{"formula": "Si substituting for Al at the Σ3 (112)[1-10] symmetric tilt grain boundary in CsCl-type RuAl", "case": "1.15 solute atoms per nm²", "xc": "PBEsol + Landauer transport", "remark": "the same calculation in r2SCAN missed its lab check on pure metals' clean boundaries; the solute hardly binds there; the solute's site lies off the boundary plane; may not be converged", "ΔRA relative to the clean boundary [fΩ m²]": 0.010, "resistance–area product (RA) [fΩ m²]": 0.632, "electron reflection coefficient R (mean) [%]": 46.3, "ballistic Landauer conductance per unit area [×10¹⁵ S/m²]": 0.7330}
{"formula": "P substituting for Ti at the (131) twin boundary in C54 TiSi2", "case": "1.37 solute atoms per nm², with a the shortest axis and c the longest", "xc": "LAK + Landauer transport", "remark": "the same calculation in r2SCAN missed its lab check on pure metals' clean boundaries; may not be converged", "ΔRA relative to the clean boundary [fΩ m²]": -0.21, "resistance–area product (RA) [fΩ m²]": 1.70, "electron reflection coefficient R (mean) [%]": 51.6, "ballistic Landauer conductance per unit area [×10¹⁵ S/m²]": 0.3040}